{"formula": "otherwise H-terminated diamond (111) surface", "case": "reaction B(CH3)3(g) → B(CH3)2* + CH3* (dissociative adsorption) at two neighbouring top atoms (bare C and bare C), cell cross-section 0.88 nm² parallel to the surface", "xc": "RPBE//r²SCAN+rVV10", "remark": "r2SCAN+rVV10 missed its lab check on barriers; a spin crossing wasn't calculated", "activation energy with respect to the adsorbed reactant [eV]": 0.48, "reverse barrier height E_b,rev [eV]": 2.00, "overall energy barrier (largest rise from any state to a later one) [eV]": 1.24}
{"formula": "α-cristobalite SiO2(101) slab with 4.9 single Si–OH groups per square nanometer of surface", "case": "reaction O-Ge(OMe)3* + Se(SiMe3)2 → O-Ge(OMe)2(Se(SiMe3))* + SiMe3(OMe) (ligand swap with a co-reactant; following O-H* + Ge(OMe)4 → O-Ge(OMe)3* + MeOH; the grafted Ge is bonded to one O of the surface), calculated in a cell of 1.63 square nanometers", "xc": "HSE06-D3(BJ)//r²SCAN+rVV10", "remark": "not checked against measurements", "ΔE‡ relative to the adsorbed reactants [eV]": 0.95, "energy of the activated complex with the isolated reactants taken as zero [eV]": 0.18, "transition-state energy relative to the adsorbed products [eV]": 1.69, "overall activation energy (maximum energy increase from any state to any later state, including desorption) [eV]": 0.95}
{"formula": "zinc-blende GeSi", "case": "Ir_Si, modeled as ordered, q = +1 defects at 1E20/cm³, no phonon scattering by electrons or holes", "xc": "HSE06 (partly with r²SCAN force constants) + T-matrix and Boltzmann transport", "remark": "the same calculation in r2SCAN missed its lab check on dopants that give free carriers; from a small supercell, whose images affect the defect strongly; the real, disordered material conducts heat much less well", "average rate of phonon scattering by defects at 0.5 THz [ns⁻¹]": 0.060, "average rate of phonon scattering by defects at 1 THz [ns⁻¹]": 1.4, "average rate of phonon scattering by defects at 1.5 THz [ns⁻¹]": 19, "average rate of phonon scattering by defects at 2 THz [ns⁻¹]": 290, "average rate of phonon scattering by defects at 3 THz [ns⁻¹]": 59, "average rate of phonon scattering by defects at 4 THz [ns⁻¹]": 60}
{"formula": "NH2/NH-terminated β-Si3N4(0001) (6.0 NH2 nm⁻², 6.0 NH nm⁻²)", "case": "band of the C-C stretch of CH3 bonded to C (mixed with the N-C stretch of CH3 bonded to N; the higher in wavenumber of 2 such; 2 modes per cell) at the reacting site before the step N-Hf(NH2)(NEtMe)2* + NH3 → N-Hf(NH2)2(NEtMe)* + HNEtMe (earlier: Hf(NEtMe)4 binds at N-H and loses NEtMe as HNEtMe, then NH3 replaces the grafted group's NEtMe with NH2, releasing HNEtMe), cell covering 1.5 square nanometres", "xc": "PBEsol", "remark": "not checked against measurements", "IR intensity per cell from the dynamic dipole normal to the surface [km/mol]": 7.4}
{"formula": "gaseous V(NMe2)", "case": "name: (dimethylamido)vanadium", "xc": "G0W0@ωB97X-D3(BJ)//ωB97X-D3(BJ)", "remark": "not checked against measurements", "binding energy of occupied level 7 counted down from the HOMO, degenerate levels counted once [eV]": 13.6, "binding energy of occupied level 8 counted down from the HOMO, degenerate levels counted once [eV]": 14.8, "binding energy of occupied level 9 counted down from the HOMO, degenerate levels counted once [eV]": 15.2, "binding energy of occupied level 10 counted down from the HOMO, degenerate levels counted once [eV]": 15.5, "binding energy of occupied level 11 counted down from the HOMO, degenerate levels counted once [eV]": 19.6, "binding energy of occupied level 12 counted down from the HOMO, degenerate levels counted once [eV]": 22.6}
{"formula": "gas-phase dissociative ionization e⁻ + Ti(NMe2)3(O2CH) → Ti(NMe2)3 + O2CH⁺ (rearranged) + 2 e⁻", "xc": "ωB97M-V//ωB97X-D3(BJ)", "remark": "not checked against measurements", "thermochemical onset at 0 K [eV]": 12.38}
{"formula": "zinc-blende gallium arsenide", "sg": "#216", "case": "Hf_Ga, charge 0, spin 1/2, about D2 symmetry, nucleus: As with 4 Ga at 2.45 to 2.46 Å, 6.2 Å from the atom with the most spin, mean of 4 alike", "xc": "DD-PBE0 on HSE06 geometries", "quadrupole coupling constant e²qQ/h of ⁷⁵As [MHz]": -3.21, "integrated spin magnetization in the atom's Voronoi volume [electrons]": 0.003}
{"formula": "CH3OH* → CH2OH* + H* on Mo(321) precovered with 3.0 (CH3)3CN/nm²", "case": "1.67 nm² of surface per periodic cell", "xc": "RPBE//rev-vdW-DF2", "remark": "the layer has a lower arrangement that the search missed; the layer rearranges into a higher form than its reference, and a lower one may exist; the search may have missed a lower arrangement of the layer; the clean surface's cell may differ in width", "E_TS(covered) − E_TS(clean), both relative to the gas phase [eV]": 0.96}
{"formula": "wurtzite gallium nitride", "sg": "#186", "case": "nearest-neighbor Cd_Ga–Fe_Ga pair, charge 0, spin 2, about C1 symmetry, nucleus: Fe with 4 N at 1.85 to 1.96 Å, part of the defect and with the most spin", "xc": "DD-PBE0 on HSE06 geometries", "remark": "transition-metal guests' couplings missed their lab check; the orbital term is left out, and may be large", "⁵⁷Fe isotropic HFC constant [MHz]": -14.0, "⁵⁷Fe dipolar hyperfine parameter A_dip (A∥ = A_iso + 2A_dip) [MHz]": 2.12}
{"formula": "reaction Ni(tmeda)Cl2* → Ni(CH3N(CH2)CH2CH2N(CH3)CH3)Cl2* + H* on Ni/Si-terminated NiSi(111) precovered with 5.2 Cl per nm²", "case": "1.54 nm² cell, tmeda: tetramethylethylenediamine", "xc": "rev-vdW-DF2", "remark": "the layer rearranges into a higher form than its reference, and a lower one may exist; the search may have missed a lower arrangement of the layer", "r(C···H) of the scissile bond in the transition structure [angstrom]": 1.76, "magnitude of the imaginary frequency at the transition state in the rigid-slab approximation [cm-1]": 909, "net adsorbate charge at the transition state from Bader analysis [e]": -0.45, "ΔE_ZPE‡ for the forward reaction [eV]": -0.15}
{"formula": "glassy GeS2", "case": "one Ne atom, lowest-energy solute site in one amorphous cell, centred 3.36 Å from the nearest atom of the solute-free host, minimum solute–host separation r(Ne–Ge) = 3.40 Å", "xc": "r²SCAN on r²SCAN+rVV10 geometries", "remark": "not checked against measurements; a learned potential made the glass", "solution energy (relative to the free gas, negative if bound) [eV]": -0.05}
{"formula": "heavily doped InAs (F-43m) with 3.12% substitution of As by Sn ([Sn] = 5.6×10²⁰ cm⁻³)", "case": "periodically repeated neutral impurity, at the pure host's r2SCAN+rVV10 lattice constants, SOC not included", "xc": "HSE06 on r²SCAN geometries", "remark": "this method missed its lab check", "increase in the optical absorption threshold energy [eV]": 0.232}
{"formula": "polar orthorhombic (Pca21) Hf0.5Zr0.5O2 with Sn on 6.25% of the cation sites", "case": "(001) film at 0% biaxial strain, one quasi-random Hf15Zr15Sn2O64 cell, uniform polarization reversal with oxygen crossing the cation planes, through Pbcm", "xc": "r²SCAN+rVV10", "volume per cation site at the transition state [Å³]": 32.69, "calculated bandgap (at the transition state) [eV]": 4.43}
{"formula": "initially bare Si(100), with buckled dimers (p(2×2)), after adding 13.5 Cl per nm²", "case": "one impact of a neutral 25 eV Ar atom, incident along the normal, on a line that passes 1.76 Å from Cl 2.7 Å below the top and 1.50 Å from Si 7.7 Å below the top, slab at 0 K, at the moment of the greatest force on the projectile", "xc": "PBEsol on r²SCAN geometries", "remark": "not checked against measurements; one trajectory, not a mean", "potential energy U, with U = 0 for the slab at rest and the projectile infinitely far away [eV]": 12.26}
{"formula": "Br-covered InP(110) at a coverage of 8.2 Br atoms/nm², starting from the clean surface", "case": "removal of one surface atom as PBr3(g), simulation cell with a 1.47 nm² cross-section parallel to the surface", "xc": "HSE06//r²SCAN+rVV10", "remark": "not checked against measurements; a rebuilt layer, which a real surface needn't reach; an upper bound", "E_rem, lowest value among the sites found, any ligands sourced from the surface [eV]": 3.11}
{"formula": "amorphous In-Ga-Zn oxide (In:Ga:Zn = 3:1:2)", "case": "Zn atom (bonded to 4 O; 3.98 Å from the defect) at an O vacancy (charge 0; the missing O was bonded to 4 In; nearest metals In at 2.0 Å, In at 2.1 Å, In at 2.2 Å, In at 2.6 Å and Ga at 3.5 Å)", "xc": "HSE06 on r²SCAN geometries", "remark": "such values missed their lab check; a learned potential made the glass; includes a lasting rearrangement of the glass", "⁶⁷Zn quadrupole coupling constant (C_Q) [MHz]": -17.7}
{"formula": "gaseous LaCl3(PMe3)⁻", "case": "doublet, anion of: trichloro(trimethylphosphine)lanthanum", "xc": "ωB97X-D3(BJ)", "E_ZPE [eV]": 3.192}
{"formula": "the reaction CH3OH* → CH3* + OH* on Si-terminated HfSi(210) (axes b < c < a)", "xc": "RPBE//rev-vdW-DF2", "energy barrier for the surface reaction from the adsorbed initial state [eV]": 1.21, "saddle-point energy with respect to the gaseous reactant [eV]": 0.60}
{"formula": "a-Ga-Zn-O (cation ratio Ga:Zn = 1:2)", "case": "O atom (of a hydroxyl; neighbours Ga at 1.94 Å (which has 5 O), Ga at 2.03 Å (6 O), Zn at 2.10 Å (4 O); H at 0.973 Å; 0.97 Å from the defect) at interstitial H (charge +1; as a hydroxyl; nearest metals Ga at 2.5 Å, Zn at 2.6 Å, Zn at 2.7 Å, Ga at 2.8 Å and Zn at 3.0 Å)", "xc": "r2SCAN", "remark": "not checked against measurements; a learned potential made the glass; includes a lasting rearrangement of the glass; without the cell's charged background, about 0.2 eV higher per unit of positive charge; with the core hole its sign may differ", "O 1s binding energy shift without final-state effects, relative to the O average in the defect-free film [eV]": 1.02, "initial-state oxygen 1s core-electron binding energy minus that of the same atom without the defect [eV]": 1.19}
{"formula": "the gas-phase silylation Ti(N(CH3)2)2Cl2 + Si2H6 → Ti(N(CH3)2)(SiH3)Cl2 + SiH3N(CH3)2", "xc": "ωB97M-V//ωB97X-D3(BJ)", "Eckart tunneling correction factor for the highest transition state at 100 °C": 1, "Eckart tunneling correction factor for the highest transition state at 200 °C": 1, "Eckart tunneling correction factor for the highest transition state at 300 °C": 1, "Eckart tunneling correction factor for the highest transition state at 400 °C": 1}
{"formula": "SiH3SiH2SiH2 on Si-terminated NbSi2(10-12) with 7.8 preadsorbed CH3O per nm²", "case": "1.53 nm² of surface per periodic cell", "xc": "RPBE//rev-vdW-DF2", "remark": "the same calculation in rev-vdW-DF2 missed its lab check on clean surfaces; the surface itself rearranges; the layer rearranges into a higher form than its reference, and a lower one may exist", "E_f (vs. SiH4(g), H2(g)) [eV]": 1.94}
{"formula": "Al(CH3)3Cl* → Al(CH3)3* + Cl* on η2-CuAl(001) (Al/Cu-terminated, axis convention b < c < a)", "xc": "harmonic transition-state theory on rev-vdW-DF2", "remark": "this method missed its lab check on barriers; the saddle has no imaginary mode on a rigid slab; an earlier saddle may be higher", "log10(k_f/s⁻¹) at 200 °C": 10.5, "log10(k_f/s⁻¹) at 300 °C": 10.6, "log10(k_f/s⁻¹) at 400 °C": 10.7, "lg(k_rev/s⁻¹) at 300 °C, site-normalised, unit coverages": 8.5}
{"formula": "reaction Rh(CH2CHCH2)(CO)2* → Rh(CO)2* + CH2CHCH2* on Si-terminated MnP-type RhSi(011) (axes b < a < c) precovered with 12.6 H per nm²", "case": "1.58 nm² of surface per periodic cell", "xc": "harmonic transition-state theory on r²SCAN+rVV10//rev-vdW-DF2", "remark": "the same calculation in rev-vdW-DF2 missed its lab check on clean surfaces' barriers; the surface itself rearranges; the layer rearranges into a higher form than its reference, and a lower one may exist; only an estimate, as no saddle converged; may be too fast, as any rise to the separated fragments isn't counted", "log10 of the reactive sticking probability at 300 °C, assuming no blocking by the layer": 0.0}
{"formula": "wurtzite zinc oxide", "sg": "#186", "case": "Sb_Zn, total spin moment of 1 μB in the +2 charge state and 0 μB in the +1 charge state", "xc": "HSE06 + one-dimensional multiphonon theory", "remark": "one charge is never the lowest (negative U); such values missed their lab check badly, and real capture can be far faster", "σ_p (direct multiphonon, 300 K, q = +1) [cm²]": 3.4e-20, "σ_p (direct multiphonon, 150 K, q = +1) [cm²]": 2.4e-21, "σ_p (direct multiphonon, 450 K, q = +1) [cm²]": 1.3e-19, "hole capture coefficient C_p at 300 K by direct multiphonon capture, initial charge state +1 [cm³/s]": 3.1e-13, "local Arrhenius activation energy of the cross-section for capturing a hole at charge +1, near 300 K [eV]": 0.09}